crystal & symmetry & case & method & remark & E$_{form}$ [eV] \\
\hline
CaScPt2Al & I-4m2 & neutral Al vacancy, 45-atom cell, from the pure elements & HSE06 & doubtful: it includes the strain energy of another functional's geometry & 2.05 \\
TiTaCu2Ge4 & P4mm & neutral Ge vacancy (next to 4 Ge, 2 Ta and 2 Ti), 32-atom cell, from the pure elements & r2SCAN+D3(BJ)-ATM+SOC & - & 1.21 \\
cubic Li$_{2}$PdSb & F$\bar{4}$3m, #216 & Li$_{\mathrm{Sb}}^{0}$, 32-atom supercell, referenced to the pure elements & PET-OMAD-S (machine-learned potential) & - & 1.60 \\
orthorhombic Ca$_{2}$IrO$_{4}$ & Cmmm, #65 & V$_{\mathrm{Ca}}^{0}$, 28-atom supercell, referenced to the pure elements & r2SCAN & - & 6.53 \\
tetragonal AuAgCu$_{2}$ & P4/mmm, #123 & V$_{\mathrm{Au}}^{0}$, 32-atom supercell, referenced to the pure elements & r2SCAN & - & 1.50 \\
CdHg3ZnS5 & Cm & neutral H interstitial, 30-atom cell, from the pure elements & r2SCAN & doubtful & 1.16 \\
Cs2LaLuS4 & P-3m1 & neutral H interstitial, 32-atom cell, from the pure elements & r2SCAN+rVV10 & - & 1.76 \\
HfMoAs & P31m & neutral O interstitial, 27-atom cell, from the pure elements & r2SCAN & doubtful & -1.63 \\
monoclinic Ca$_{2}$CoTeO$_{6}$ & P2$_{1}$/c, #14 & V$_{\mathrm{O}}^{0}$ (site 1 of 3), 40-atom supercell, referenced to the pure elements & PBEsol & - & 2.98 \\
Cd4Zn2Se5Te & Cm & neutral Zn vacancy (next to 3 Se and 1 Te), 36-atom cell, from the pure elements & HSE06 & doubtful: it includes the strain energy of another functional's geometry & 3.98 \\
InGa5Se5S & Cm & neutral Se vacancy (site 1 of 5), 36-atom cell, from the pure elements & r2SCAN+D3(BJ) & - & 3.32 \\
monoclinic Zr$_{3}$V$_{2}$C$_{5}$ & C2/m, #12 & Zr$_{\mathrm{V}}^{0}$, 30-atom supercell, referenced to the pure elements & r2SCAN+D3(BJ)-ATM & doubtful: it includes the strain energy of another functional's geometry & -1.25 \\
tetragonal TiNbMo$_{2}$Al$_{12}$ & I4/mmm, #139 & V$_{\mathrm{Al}}^{0}$ (next to 8 Al and 4 Mo), 32-atom supercell, referenced to the pure elements & LDA & doubtful: it includes the strain energy of another functional's geometry & 1.30 \\
WPt12 & Im-3 & neutral Pt vacancy, 26-atom cell, W-rich & HSE06 & doubtful: it includes the strain energy of another functional's geometry & 1.25 \\
trigonal BiSb$_{2}$Te$_{3}$ & P$\bar{3}$m1, #164 & V$_{\mathrm{Te}}^{0}$ (next to 3 Sb), 48-atom supercell, referenced to the pure elements & r2SCAN+D3(BJ) & - & 1.89 \\
tetragonal PbC$_{4}$O$_{4}$ & I4$_{1}$/amd, #141 & V$_{\mathrm{C}}^{0}$ (2-fold site), 36-atom supercell, referenced to the pure elements & r2SCAN+rVV10 & - & 1.64 \\
cubic TaRu$_{2}$Fe & Fm$\bar{3}$m, #225 & V$_{\mathrm{Ru}}^{0}$, 32-atom supercell, referenced to the pure elements & MACE-MPA-0 (machine-learned potential) & - & 1.83 \\
tetragonal In$_{6}$P$_{2}$As$_{3}$Sb & P$\bar{4}$m2, #115 & Sb$_{\mathrm{As}}^{0}$ (site 2 of 2), 24-atom supercell, referenced to the pure elements & r2SCAN+rVV10 & - & 0.54 \\
trigonal RuCoCu$_{2}$Al$_{6}$ & P3m1, #156 & H$_{\mathrm{i}}^{0}$, 30-atom supercell, referenced to the pure elements & r2SCAN & - & 0.03 \\
CsRb4F5 & C2/m & neutral F vacancy (next to 1 Cs and 5 Rb), 30-atom cell, from the pure elements & r2SCAN & - & 6.37 \\
tetragonal TaMo & P4mm, #99 & V$_{\mathrm{Mo}}^{0}$ (next to 9 Mo and 5 Ta), 24-atom cell, Ta-rich growth conditions & r2SCAN & - & 3.84 \\
RbBiF6 & R-3 & neutral O interstitial, 24-atom cell, from the pure elements & LDA & doubtful: it includes the strain energy of another functional's geometry & 1.60 \\
InGa2TeSe2 & P1 & neutral In vacancy (next to 1 Ga and 3 Se), 36-atom cell, from the pure elements & r2SCAN+D3(BJ) & - & 2.89 \\
monoclinic Al$_{2}$GeSiO$_{7}$ & Cc, #9 & V$_{\mathrm{O}}^{0}$ (site 4 of 7), 44-atom supercell, referenced to the pure elements & PBEsol & - & 4.78 \\